DFT results

When the reaction AlCl3(g) → AlCl2* + Cl* (dissociative adsorption; AlCl2 goes to the N rest atom and Cl to the Ga adatom) at an adatom and the nearest rest atom (bare Ga and bare N) on clean Ga-adatom GaN(0001̄)-(2×2) surface (in-plane supercell area 1.05 nm²) is calculated with transition-state theory on ωB97M-V//r2SCAN+rVV10 (remark: r2SCAN+rVV10 missed its lab check on barriers), the lg(k/s⁻¹), adsorbed state → TS, at 700 °C is 10.4, the lg(k/s⁻¹), adsorbed state → TS, at 900 °C is 10.9 and the lg(k/s⁻¹), adsorbed state → TS, at 1100 °C is 11.2.
When an isolated pair of neutral Si and Rb atoms (lowest electronic state found, head-on collision, by centre-of-mass energy) is calculated with scalar-relativistic r2SCAN (remark: not checked against measurements), the turning-point distance for a collision energy of 1 eV is 2.205 Å, the turning-point distance for a collision energy of 3 eV is 1.963 Å, the turning-point distance for a collision energy of 10 eV is 1.637 Å, the turning-point distance for a collision energy of 30 eV is 1.346 Å, the turning-point distance for a collision energy of 100 eV is 1.031 Å and the turning-point distance for a collision energy of 300 eV is 0.744 Å.
We ran RPBE//rev-vdW-DF2 on the reaction CH3CH2CH2C* → CH3CH2CHC* + H* on Si-terminated C54-TiSi2(111) and found that its activation energy from the adsorbed reactant is 0.81 eV.
When dicarbonyl(cyclopentadienyl)cobalt adsorbed on a full inhibitor layer of bis(dimethylamino)dimethylsilane (bound by SiMe2(NMe2)2 → SiC6H17N2* + ½ H2; 1.9 per nm²), less one molecule per cell, on bare (0001) face of ruthenium (in-plane cell area 1.57 nm²) is calculated with r2SCAN+rVV10 (remark: not checked against measurements), the molecular ΔE_ads (negative for binding) is -3.49 eV.
When ZrO₂ in the polar orthorhombic Pca2_1 structure with La replacing 6.25% and Ti replacing 3.12% of the cations, charge-balanced by vacancies on 1.56% of the O sites (0 GPa, one Zr₂₉La₂TiO₆₃ quasirandom supercell, spatially uniform +P to −P switching, tetragonal pathway) is calculated with DFT (PBEsol) (remark: the same calculation in r2SCAN+rVV10 missed its lab check; real films switch at far lower fields), the intrinsic coercive field for forward switching, from the steepest slope of the energy path is 8.8 MV/cm and the homogeneous-switching coercive field from the path's steepest slope, backward is 7.3 MV/cm.
We ran r2SCAN meta-GGA on a Ga atom (bonded to 4 O; 3.67 Å from the defect) at an O vacancy holding two H (charge +2; as one H on metal and a hydroxyl; the missing O was bonded to 2 In and 2 Zn; nearest metals Zn at 1.7 Å, Zn at 1.9 Å, In at 2.9 Å, In at 3.4 Å and Ga at 3.5 Å) in amorphous InGaZnO₄ generated with a cooling rate of 270 K/ps (remark: such values missed their lab check; a learned potential made the glass; includes a lasting rearrangement of the glass) and found that its ⁷¹Ga quadrupole coupling C_Q (eQV_zz/h) is -18.5 MHz and its asymmetry parameter η of the electric field gradient tensor is 0.83.
When gaseous ZnH(vinyl) (name: hydrido(vinyl)zinc) is calculated with ωB97M-V//ωB97X-D3(BJ), the energy of the relaxed cation relative to the cation at the neutral geometry is -0.73 eV.
When the vacancy-nitrogen pair (VO–NO) in ferroelectric orthorhombic hafnium oxide (charge 0, spin 1/2, on the O site with 3 Hf at a mean 2.10 Å and the O site with 4 Hf at a mean 2.18 Å, about C1 symmetry, nucleus: Hf with 5 O at 2.08 to 2.19 Å and 1 N at 2.12 Å, 3.92 Å from the atom with the most spin) is calculated with HSE06 hybrid DFT (remark: hardly checked against measurements for such a metal; the electron may be partly the host's own; the orbital term is left out, and may be large; the isotropic part lacks core polarization), the isotropic hyperfine coupling constant of ¹⁷⁷Hf is 57.6 MHz and the ¹⁷⁷Hf dipolar HFC A_dip (A∥ = A_iso + 2A_dip) is 6.87 MHz.
We ran RPBE//rev-vdW-DF2 on C4* (star) → CCC* + C* on TaSi₂(101̄2) (Si-terminated) (star-C4: three bare carbon atoms around a fourth) (remark: not checked against measurements; the surface itself rearranges) and found that its reaction energy with each species adsorbed separately is 0.31 eV.
When the reaction MoCl5* + B* → MoCl4* + BCl* on Mo(321) is calculated with r2SCAN+rVV10//rev-vdW-DF2 (remark: the same calculation in rev-vdW-DF2 missed its lab check; the barrier may be far too high, as the path may not begin at the reactant's lowest pose; further bonds break past the saddle), the barrier height from the separately adsorbed reactants is 1.35 eV.
When Co migration by the vacancy mechanism in RuAl (Pm-3m) (on Ru's site, paired with a vacancy of Ru, rich limits set by the pure elements or spontaneous vacancies, ignoring other compounds) is calculated with PBEsol on r2SCAN geometries (remark: the same calculation in r2SCAN missed its lab check; an upper bound; diffusion in real samples may be far faster), the activation energy of diffusion with equilibrium vacancies, Ru-rich is 4.11 eV and the activation energy of diffusion with equilibrium vacancies, Al-rich is 2.86 eV.
We ran HISS + one-dimensional multiphonon theory with HSE06 coupling on the vacancy-tin pair (VO–SnSi) in alpha-quartz silica (P3₂21, #154) (M_tot = 1 μ_B at q = +1, M_tot = 0 μ_B at q = 0) (remark: one charge is never the lowest (negative U); one vibration describes it poorly; near or past the s-wave limit, so it only shows fast capture; such values missed their lab check badly, and real capture can be far faster) and found that its direct multiphonon hole capture cross-section at 300 K, charge state 0 is 3.4e-14 cm².
We ran LC-ωPBE-D3(BJ)/SMD//B3LYP-D4 on the aqueous GeCl₃-OGeH₃ + F⁻ reaction (Ge–O cleavage, GeO₂ cluster model) (1 M etchant, 3 more waters treated explicitly, associative channel) (remark: this method missed its lab check; the change with temperature is unreliable; rough, as its top isn't a saddle) and found that its log10 of the pseudo-first-order Eyring rate constant per bond in s⁻¹ at 80 °C and 1 mol/L etchant is 4.7.
We ran r2SCAN with HSE06 band edges on tungsten replacing gallium (WGa) in gallium arsenide (GaAs) (remark: spin-orbit coupling matters here, and is left out; less sure for a partly filled d or f shell) and found that its donor level (+/0) above E_v is 0.89 eV, its donor level (+/0) below E_c is 0.46 eV, its acceptor level (0/-) above E_v is 1.24 eV and its acceptor level (0/-) below E_c is 0.12 eV.
We ran harmonic transition-state theory on rev-vdW-DF2 on *Al(C₂H₅)₃I → *Al(C₂H₅)₂I + *C₂H₅ on the Al-terminated (110) facet of Al₃Ti (remark: this method missed its lab check on barriers; the saddle is mainly another motion than the bond's breaking) and found that its log₁₀ of the forward rate constant k_f (s⁻¹) at 200 °C is 9.5, its log₁₀ of the forward rate constant k_f (s⁻¹) at 300 °C is 10.2, its log₁₀ of the forward rate constant k_f (s⁻¹) at 400 °C is 10.6 and its log10 of the site-normalized backward rate constant in s⁻¹ at unit coverages, 300 °C is 6.8.
When TiO₂ in the rutile structure with Zr occupying 1 of the Ti sites in 8 formula units ((110) film clamped to the lattice of SnO2, space group P1, the ideal rutile cell's axes a ≤ b, single domain at 0 K and fixed strain) is calculated with DFT (PBEsol) (remark: the same calculation in r2SCAN+rVV10 missed its lab check; functionals give different space groups; for one orientation of the dopants; seems to include a switch that may be irreversible; the cell is polar, so this may be a frozen ferroelectric's response; r2SCAN+rVV10 missed a lab check of how strain shifts anatase's soft mode; undoped rutile TiO2 comes out much too soft), the electric-field-induced polarisation at 1 MV/cm along the softer of the two film-normal directions is 10.36 μC/cm2 and the out-of-plane W_st at 1 MV/cm (softer field polarity) is 2.93 J/cm³.
We ran ωB97X-D3(BJ) on gaseous InMe2(StBu) (name: (tert-butanethiolato)dimethylindium) and found that its Hirshfeld charge of the indium atom is 0.54 e, its Hirshfeld charge on each CH3 ligand is -0.17 e and its Hirshfeld charge on the tert-butanethiolato ligand is -0.20 e.
We ran r2SCAN+rVV10 on the etch step *IrO2 + *O → IrO3(g) (the Ir is an adatom, and takes O from the terrace) on Ir(111) with 3.9 O/nm² on the terrace (1.02 nm² slab cell) (remark: not checked against measurements; the open-shell product is less sure) and found that its ΔE_rxn (to separated products) is 3.88 eV and its E_des of the gaseous product is 2.94 eV.
When the band of the antisymmetric C-H stretch of CH3 bonded to Si (6 modes per cell) at the reacting site after the step SiMe3Cl → SiMe3* + Cl* on pristine Si(100) in the p(2×2) asymmetric-dimer structure (1.2 nm² per periodic cell) is calculated with DFT (PBEsol) (remark: the product may have lower forms), the average length of the bonds undergoing the stretching vibration is 1.104 Å.
When the hydrogen-hydrogen pair (Hᵢ–Hᵢ) in cuprite cuprous oxide (global-minimum configuration found for each charge state) is calculated with HSEsol (remark: the supercell may bias an open shell's anisotropy; not checked against measurements), the lowest principal value of the elastic dipole tensor for q = +1, E_F = E_VBM (positive = expansive) is 9.9 eV, the middle principal elastic dipole moment at charge +1, Fermi level at VBM (sign convention: positive expands the crystal) is 11.0 eV and the P_1 in the +1 charge state for E_F = E_v (elastic dipole principal values ordered P_1 ≥ P_2 ≥ P_3, positive for dilatation of the crystal) is 12.6 eV.
We ran ωB97X-D3(BJ) on gaseous Hf(SiH3)(OMe)3⁺ (doublet, cation of: trimethoxo(silyl)hafnium) and found that its energy of zero-point vibrations is 4.052 eV.
We ran harmonic transition-state theory on RPBE//rev-vdW-DF2 on the surface reaction NH₃* + F* → NH₂* + HF* on the Si-terminated (112) surface of tetragonal MoSi₂ and found that its log10 of the forward reaction rate per site in s⁻¹ at unit coverages and 200 °C is 0.5, its log10 of the forward reaction rate per site in s⁻¹ at unit coverages and 300 °C is 2.5 and its log10 of the forward reaction rate per site in s⁻¹ at unit coverages and 400 °C is 3.9.
We ran r2SCAN meta-GGA on a Ga atom (bonded to 5 O at 1.89 to 2.02 Å) in amorphous InGaO_x (In/Ga = 1/2) (no defects, quench #1) (remark: such values missed their lab check; a learned potential made the glass) and found that its ⁷¹Ga quadrupole coupling C_Q (eQV_zz/h) is 17.1 MHz and its asymmetry parameter η of the electric field gradient tensor is 0.80.
We ran PBEsol ΔSCF on r2SCAN geometries on the magnesium-carbon pair (MgAl–CAl) in α-alumina (charge 0, atom: O with 1 C at 1.28 Å, 1 Mg at 2.04 Å and 1 Al at 2.22 Å, 1.3 Å from the defect) (remark: such values missed their lab check) and found that its O 1s BE shift vs. pristine crystal is 2.08 eV.
When the reaction Al(CH3)2I* → Al(CH3)2* + I* on Al-terminated γ-TiAl(110) is calculated with r2SCAN+rVV10//rev-vdW-DF2 (remark: the same calculation in rev-vdW-DF2 missed its lab check; no saddle, as the path falls straight to the products; the slab's lower magnetic state isn't used; a reactant or product has no intact minimum; further bonds break past the saddle), the maximum energy along the proposed reaction path, relative to the gas-phase reactant is -1.52 eV.
We ran HSE06 hybrid DFT on Cl on O's site in amorphous In-Ga-Zn oxide (In:Ga:Zn = 3:1:1) (at an O site originally bonded to Zn at 2.07 Å, In at 2.12 Å, In at 2.16 Å, In at 2.22 Å, Fermi level at the conduction band minimum, against ½Cl2 and ½O2) (remark: a learned potential made the glass; not checked against measurements; one site in one model; the ion has left its site, so it's more like an interstitial near a neutral vacancy) and found that its energy required to form the defect in charge state -1 is 4.18 eV.
When polar orthorhombic (Pca21) HfO2 with Y on 12.5% of the cation sites and compensating vacancies on 3.12% of the O sites (stress-free, one quasi-random Hf28Y4O62 cell, uniform polarization reversal with oxygen crossing the cation planes, through Pbcm) is calculated with r2SCAN+rVV10 (remark: not checked against measurements), the barrier height for polarization switching is 181.7 meV per formula unit, the ΔE(reversed − initial), same dopant site occupancy is 21.9 meV per formula unit and the ½ΔP on switching, c-axis component is 70.2 μC/cm2.
When the gas-phase dissociative electron attachment e⁻ + Ru(allyl)2 → Ru(allyl) + allyl⁻ is calculated with CCSD(T)//ωB97X-D3(BJ) (remark: not checked against measurements; a ground state's spin is unsure), the thermochemical onset at 0 K is 2.90 eV.
We ran transition-state theory on r2SCAN+rVV10 on bis(ethylcyclopentadienyl)ruthenium adsorbed on bare Co(0001) (0.84 nm² cell, gas at 10 Pa) (remark: a lower, reacted state exists; crowded by its periodic images) and found that its log10 of the equilibrium fractional coverage by the intact molecule at 250 °C, ignoring reactions is -1.2.
We ran CCSD(T)//ωB97X-D3(BJ) on the gas-phase DEA reaction BCl₂(NCO) + e⁻ → BCl(NCO)⁻ + Cl (remark: not checked against measurements) and found that its thermochemical onset at 0 K is 3.68 eV.
When the gas-phase DEA reaction SF₄Br + e⁻ → SF₃Br⁻ + F is calculated with CCSD(T)//ωB97X-D3(BJ) (remark: not checked against measurements; a species has a lower, rearranged form; the neutral has a lower form), the thermochemical onset at 0 K is -0.99 eV.
We ran transition-state theory on r2SCAN+rVV10 on the reaction C2H3O2* + NH3 → AcOH + NH2* at a full inhibitor layer of acetic acid (bound by AcOH → C2H3O2* + ½ H2; 7.4 per nm²) on bare (110) face of tungsten (cell footprint 1.48 nm², gas pressure set to 10 Pa) (remark: this method missed its lab check on layers' densities and losses; the loss may only thin the layer) and found that its log10(net TOF / s⁻¹) at 150 °C, without competing reactions is -16.1, its log10(net TOF / s⁻¹) at 250 °C, without competing reactions is -12.8, its log10(net TOF / s⁻¹) at 350 °C, without competing reactions is -10.6 and its log10(net TOF / s⁻¹) at 450 °C, without competing reactions is -8.9.